Simulation summary

formula & symmetry & functional & remark & highest phonon wavenumber at q = 0 (without LO–TO splitting) [1/cm] \\
\hline
zirconium tin oxide ZrSnO$_4$ & I4$_1$/amd & DFT-r2SCAN & without LO-TO splitting & 852 \\
ruthenium monoboride & P6$_3$/mmc & DFT-r2SCAN & without LO-TO splitting & 550 \\